{"formula": "cubic RuAl", "sg": "Pm-3m", "case": "(110)[001] shear at a constant hydrostatic pressure of 8 GPa, other stress components relaxed, stress and strain relative to the hydrostatic state", "xc": "r2SCAN", "remark": "run without spin, though a magnetic state lies lower at the highest stress", "ΔH_strain at 1.4% shear strain [meV atom⁻¹]": 1.2, "ΔH_strain at 3.5% shear strain [meV atom⁻¹]": 7.2, "ΔH_strain at 7% shear strain [meV atom⁻¹]": 28.6, "ΔH_strain at 10.5% shear strain [meV atom⁻¹]": 62.7, "ΔH_strain at 14% shear strain [meV atom⁻¹]": 107.4, "ΔH_strain at 17.5% shear strain [meV atom⁻¹]": 159.6}
{"formula": "[Zn(C6H5O7)(H2O)3]− in water", "case": "octahedral, singlet, ligand bound by 1 alcohol OH and 2 carboxyl O, protonated at coordinated alcohol O; ligand, in any protonation state: citrate", "xc": "B3LYP-D4/C-PCM with 12 explicit outer waters", "mean coordination bond length ⟨Zn–O(carboxyl)⟩ [Å]": 2.098, "mean bond length from Zn to the ligand's alcohol OH [Å]": 2.179, "mean Zn–O(H2O) bond length [Å]": 2.123, "number of solute–H···OH₂ hydrogen bonds to the outer waters": 6, "number of hydrogen bonds accepted from outer-sphere water molecules": 8}
{"formula": "gas-phase dissociative electron attachment e⁻ + SiMe3(OAc) → SiMe3 + OAc⁻", "xc": "PBE0-D3(BJ)//ωB97X-D3(BJ)", "remark": "not checked against measurements", "thermochemical reaction threshold ΔE(0 K) [eV]": 1.95}
{"formula": "clean Ir(111) surface", "case": "C atom (bonded to 3 H and N; one of 8 alike) of intact adsorbed Sn(NMe2)4, coverage 0.98 × 10¹⁴ cm⁻²", "xc": "RPBE ΔSCF on r2SCAN+rVV10 geometries", "remark": "not checked against measurements; partly dissociated, with a bond stretched by over 18%; at best metastable, as a reacted form is lower; a charge-transfer final state, so the main line may lie higher", "C 1s core-electron binding energy shift (ΔCEBE) relative to C attached to 3 H and one N in gaseous TDMASn, corrected by adding the work function of the surface without adsorbates [eV]": -0.48}